Computed values

## InCu3O2 (#166), biaxially strained by -1.6% in the (0001) plane
GGA-PBEsol results
a-axis lattice constant: 5.649 Å
c-axis lattice parameter: 9.912 Å
ρ: 6.138 g/cm^3
average nearest-neighbor distance ⟨d_NN⟩: 1.942 Å
shortest In nearest-neighbour distance: 2.450 Å
longest In–X distance (X = first-shell neighbor): 2.450 Å

## Ca2NF (#164)
GGA-PBE results
a-axis lattice constant: 3.471 Å
c-axis lattice parameter: 6.153 Å
ρ: 2.928 g/cm^3
average nearest-neighbor distance ⟨d_NN⟩: 2.459 Å

## NbMoAl10 (#148)
GGA-PBEsol results
a-axis lattice constant: 4.963 Å
c-axis lattice parameter: 26.32 Å
ρ: 4.070 g/cm^3
average nearest-neighbor distance ⟨d_NN⟩: 2.711 Å
shortest Al nearest-neighbour distance: 2.702 Å
longest Al–X distance (X = first-shell neighbor): 2.948 Å

## W2SSe3 (#31)
r2SCAN+D3(BJ) results
a-axis lattice constant: 3.266 Å
length of lattice vector b: 12.96 Å
c-axis lattice parameter: 5.650 Å
ρ: 8.842 g/cm^3
average nearest-neighbor distance ⟨d_NN⟩: 2.487 Å
shortest S nearest-neighbour distance: 2.410 Å